Li2Mg5Ti3O5N3F2 (P4/mmm, #123) by r2SCAN+rVV10 -> ρ 3.99 g/cm3, decomposition energy (negative if stable) 50 meV/atom, energy of cohesion 5.59 eV/atom, N(EF) 0.12 per eV per atom
ordered Mg0.6Hg0.4BeF4 (I41/a, #88) by r2SCAN -> ρ 5.01 g/cm3, decomposition energy (negative if stable) 71 meV/atom, energy of cohesion 4.57 eV/atom
ScGeTe3 (P-31m, #162) by r2SCAN+rVV10 -> ρ 5.34 g/cm3, decomposition energy (negative if stable) -22 meV/atom, energy of cohesion 3.93 eV/atom
Ba4Ta2O9 (P321, #150) by r2SCAN -> ρ 6.75 g/cm3, decomposition energy (negative if stable) -37 meV/atom, energy of cohesion 6.56 eV/atom
LiMn31Si8B12 (Pm, #6) by r2SCAN -> ρ 6.06 g/cm3, decomposition energy (negative if stable) 81 meV/atom, energy of cohesion 4.41 eV/atom, N(EF) 0.43 per eV per atom
Hf2Ti (P-6m2) by r2SCAN -> ρ 10.92 g/cm3, decomposition energy (negative if stable) 35 meV/atom, energy of cohesion 5.82 eV/atom, N(EF) 0.75 per eV per atom
Ru8ZnGa23 (C2/m, #12) by r2SCAN -> ρ 7.34 g/cm3, decomposition energy (negative if stable) 19 meV/atom, energy of cohesion 4.03 eV/atom, N(EF) 0.24 per eV per atom
NbSi2N4 (P-6m2) by r2SCAN -> ρ 4.15 g/cm3, decomposition energy (negative if stable) 115 meV/atom, energy of cohesion 6.13 eV/atom
ZrZn4 (Fm-3m, #225) by revTPSS -> ρ 7.73 g/cm3, N(EF) 0.27 per eV per atom
TaPO5 (P-4m2) by r2SCAN -> ρ 4.94 g/cm3, decomposition energy (negative if stable) 180 meV/atom, energy of cohesion 6.28 eV/atom
Tm2GaSiSe4 (P-3m1, #164) by HSE06 -> ρ 5.61 g/cm3, decomposition energy (negative if stable) 75 meV/atom
Mg11Ti3O14 (R3) by r2SCAN -> ρ 3.98 g/cm3, decomposition energy (negative if stable) 91 meV/atom, energy of cohesion 5.44 eV/atom
LiCaAlP2 (P2/m) by r2SCAN -> ρ 2.34 g/cm3, decomposition energy (negative if stable) -29 meV/atom, energy of cohesion 3.90 eV/atom
YCo4Al (Cmmm, #65) by r2SCAN -> ρ 6.68 g/cm3, decomposition energy (negative if stable) 31 meV/atom, energy of cohesion 4.67 eV/atom, N(EF) 0.52 per eV per atom
Pb3BiTe4 (Pm-3m) by r2SCAN+rVV10 -> ρ 8.17 g/cm3, decomposition energy (negative if stable) 55 meV/atom, energy of cohesion 3.10 eV/atom, N(EF) 0.39 per eV per atom
TlAsO4 (thallium(III) arsenate) (Cmcm, #63) by r2SCAN+rVV10 -> ρ 6.95 g/cm3, decomposition energy (negative if stable) 25 meV/atom, energy of cohesion 3.97 eV/atom